r2SCAN+SOC run on V2In (space group I4/mmm, No. 139), (001)-plane biaxial strain: -2% finished: theoretical E_gap = 0.00 eV
HSE06 run on WO3 (space group P-421m) finished: theoretical E_gap = 2.52 eV; vs observed: WO3 (phase not stated): band gap 2.7 eV (indirect, approximate)